Calculated properties

TiFe<sub>2</sub>Si (Fm-3m, No. 225) by time-dependent r2SCAN => energy of the dominant peak in the electron energy-loss spectrum from time-dependent DFT 22.7 eV
Ru2TcGa (Fm-3m) by time-dependent r2SCAN => energy of the dominant peak in the electron energy-loss spectrum from time-dependent DFT 26.4 eV
MgIrBr6 (C2) by time-dependent r2SCAN => energy of the dominant peak in the electron energy-loss spectrum from time-dependent DFT 20.7 eV
hexagonal diamond Si by time-dependent r2SCAN => energy of the dominant peak in the electron energy-loss spectrum from time-dependent DFT 17.0 eV